First-principles data

- B diffusion along the Σ19 (116)[1-10] symmetric tilt grain boundary in bcc Mo: RPBE (remark: the same calculation in r2SCAN missed its lab check) migration barrier of the interstitial B (along [1-10]) 1.29 eV